First-principles data

CsAuZrF6 (C2, #5) | DFT-PBEsol | theoretical density 4.484 g/cm^3 | average nearest-neighbour interatomic distance 2.157 Å | a-axis length 6.236 Å | b-axis length 10.69 Å | conventional-cell β 92.81 ° | Au-site bond length averaged over the 6 nearest neighbours 2.554 Å
pyrite-type PtN2, +1.6% isotropic strain within the (001) plane | DFT-r2SCAN | theoretical density 12.87 g/cm^3 | average nearest-neighbour interatomic distance 1.639 Å | shortest center-to-vertex distance in the N coordination polyhedron 1.417 Å | maximum distance from N to its first-shell neighbors 1.417 Å | strain component in the direction normal to (001) -0.383 %
Hf3ZrNi2Ga6 (R3m, #160) | DFT-r2SCAN | theoretical density 10.18 g/cm^3 | average nearest-neighbour interatomic distance 2.659 Å | a-axis length 5.186 Å | lattice parameter c 24.42 Å | average distance between Hf and its 16 nearest neighbours 3.034 Å | average distance between Zr and its 16 nearest neighbours 3.038 Å
CdBiSbF8 (Cm, #8) | r2SCAN+D3(BJ) | theoretical density 5.876 g/cm^3 | average nearest-neighbour interatomic distance 2.112 Å | b-axis length 7.284 Å | conventional-cell β 109.1 ° | Cd-site bond length averaged over the 6 nearest neighbours 2.225 Å
Li2ReBr5Cl (P1, #1) | r2SCAN+rVV10 (remark: not the ground state) | theoretical density 4.738 g/cm^3 | average nearest-neighbour interatomic distance 2.495 Å | a-axis length 6.484 Å | b-axis length 6.497 Å | lattice parameter c 7.117 Å | average distance between Cl and its 3 nearest neighbours 2.489 Å
In3Ga2AlP6 (P-4m2, #115) | DFT-r2SCAN | theoretical density 4.206 g/cm^3 | average nearest-neighbour interatomic distance 2.426 Å | a-axis length 4.009 Å | lattice parameter c 17.12 Å | P-site bond length averaged over the 4 nearest neighbours 2.462 Å
RbVOCl4 (C2) | DFT-PBEsol | theoretical density 2.784 g/cm^3 | average nearest-neighbour interatomic distance 2.215 Å | a-axis length 11.43 Å | lattice parameter c 6.866 Å | conventional-cell β 110.0 ° | mean Cl NN distance 2.258 Å
Pd3CuSn2 (P4/mmm) | DFT-r2SCAN | theoretical density 10.38 g/cm^3 | average nearest-neighbour interatomic distance 2.762 Å | a-axis length 3.320 Å | lattice parameter c 9.003 Å | Sn-site bond length averaged over the 9 nearest neighbours 2.819 Å
MgLa2HfO6 (R3, #146) | DFT-PBEsol | theoretical density 7.398 g/cm^3 | average nearest-neighbour interatomic distance 2.119 Å | a-axis length 5.709 Å | lattice parameter c 13.76 Å | Mg-site bond length averaged over the 6 nearest neighbours 2.077 Å
Na2ThSnS4 (P2/m, #10) | DFT-HSE06 | theoretical density 4.418 g/cm^3 | average nearest-neighbour interatomic distance 2.837 Å | a-axis length 6.989 Å | b-axis length 4.139 Å | lattice parameter c 7.229 Å | conventional-cell β 109.4 °
Ba2Al2Se5 (P-3m1) | HSE06+D3 | theoretical density 4.436 g/cm^3 | average nearest-neighbour interatomic distance 2.646 Å | a-axis length 4.587 Å | lattice parameter c 14.86 Å | Ba-site bond length averaged over the 6 nearest neighbours 3.238 Å
InAs (P4/nmm, #129) | r2SCAN+D3(BJ) | theoretical density 6.532 g/cm^3 | average nearest-neighbour interatomic distance 2.765 Å | a-axis length 4.585 Å | lattice parameter c 4.588 Å | As-site bond length averaged over the 4 nearest neighbours 2.765 Å; vs experimental value: InAs (zincblende, F-43m): density = 5.7 g/cm³ (298 K)
Pb2Cd3STe4 (R3m, #160) | DFT-HSE06 | theoretical density 5.685 g/cm^3 | average nearest-neighbour interatomic distance 2.818 Å | a-axis length 4.677 Å | lattice parameter c 59.85 Å | Pb-site bond length averaged over the 4 nearest neighbours 3.038 Å
ScAlSe2O6F2 (Pm, #6) | DFT-r2SCAN | theoretical density 3.852 g/cm^3 | average nearest-neighbour interatomic distance 1.776 Å | a-axis length 3.925 Å | b-axis length 6.398 Å | lattice parameter c 6.247 Å | conventional-cell β 91.26 °
Pb2SeS3 (Fmm2) | DFT-r2SCAN | theoretical density 6.603 g/cm^3 | average nearest-neighbour interatomic distance 2.464 Å | a-axis length 7.617 Å | b-axis length 8.824 Å | lattice parameter c 8.823 Å | mean Se NN distance 2.224 Å
NiAl4Si (P4/mmm) | DFT-r2SCAN | theoretical density 3.318 g/cm^3 | average nearest-neighbour interatomic distance 2.453 Å | a-axis length 4.037 Å | lattice parameter c 5.978 Å | Ni-site bond length averaged over the 8 nearest neighbours 2.423 Å